| compound | case | theory | remark | ¹⁷O NMR quadrupolar coupling parameter C_Q [MHz] | quadrupolar asymmetry parameter η_Q |
|---|---|---|---|---|---|
| a-InGaZnO₄ at a low density of 4.75 g/cm³ | O atom (bonded to 2 Ga and 1 Zn; 3.89 Å from the defect) at interstitial H (charge +1; as a hydroxyl; nearest metals Ga at 2.4 Å, Ga at 2.6 Å, Zn at 2.7 Å, Zn at 2.9 Å and In at 3.2 Å) | DFT (r2SCAN) | such values missed their lab check; a learned potential made the glass | 3.42 | 0.59 |